First-principles data

When Ag₇TaS₆ (space group No. 7) is calculated with DFT-r2SCAN, the energy of formation is -0.4 eV/atom.